DFT results

## Cl-terminated Si(111) (initially one Cl per surface Si) with 5.2 Cl atoms per nm² replaced by F, recoil ejection of F from the surface, kick along the outward normal to the F atom, which has 1 F-Si bond to the surface and lies 0.45 Å below the highest atom, 1.15 nm² cell at 0 K, one trajectory after a recoil of 6.719 eV
r2SCAN molecular dynamics results
out-of-plane kinetic energy of the fluorine atom at 6.86 fs: 4.95 eV
out-of-plane kinetic energy of the fluorine atom at 15.32 fs: 2.98 eV
out-of-plane kinetic energy of the fluorine atom at 24.36 fs: 1.79 eV
out-of-plane kinetic energy of the fluorine atom at 38.51 fs: 1.06 eV
out-of-plane kinetic energy of the fluorine atom at 56.6 fs: 0.70 eV

## initially bare TiN(100), then modified (N replaced by 3 F: 5.6 per nm²), recoil ejection of F from the surface, kick along the outward normal to the F atom, which has 1 F-Ti bond to the surface and lies 0.02 Å below the highest atom, 0.71 nm² cell at 0 K, one trajectory after a recoil of 8.328 eV
r2SCAN molecular dynamics results
remark: the fragment may still share charge with the slab where its flight was stopped
out-of-plane kinetic energy of the fluorine atom at 54.48 fs: 2.08 eV
out-of-plane kinetic energy of the fluorine atom at 66.41 fs: 1.88 eV

## fluorinated α-Al2O3(0001), with 5.1 terminal F and 5.1 bridging F per nm², recoil ejection of F from the surface, kick along the outward normal to the F atom, which has 1 F-Al bond to the surface and is outermost, 1.37 nm² cell at 0 K, one trajectory after a recoil of 8.106 eV
r2SCAN molecular dynamics results
out-of-plane kinetic energy of the fluorine atom at 6.21 fs: 6.15 eV
out-of-plane kinetic energy of the fluorine atom at 13.74 fs: 3.81 eV
out-of-plane kinetic energy of the fluorine atom at 21.71 fs: 2.32 eV
out-of-plane kinetic energy of the fluorine atom at 34.32 fs: 1.27 eV
out-of-plane kinetic energy of the fluorine atom at 50.98 fs: 0.76 eV
out-of-plane kinetic energy of the fluorine atom at 68.98 fs: 0.55 eV